DFT results

Crystal; Case; Method; Remark; Integrated IR absorption intensity per cell, polarised along the surface normal [km/mol]
amorphous SiO2 with 4.1 OH per nm²; "band of the bend of CH bonded to two C and Hf (mixed with the C-C stretch of CH bonded to two C and Hf; antisymmetric deformation of CH3 bonded to N; the highest in wavenumber of 6 such; 3 modes per cell) at the reacting site before the step O-H* + (O)2Hf(C5H5)(NMe2)* → (O)3Hf(C5H5)* + HNMe2 (earlier: HfCp(NMe2)3 binds at O-H and loses NMe2 as HNMe2, then the grafted group loses NMe2 as HNMe2 to another O-H), 1.5 nm² cell"; rev-vdW-DF2; "not checked against measurements; one small patch, and a learned potential made the glass"; 2.3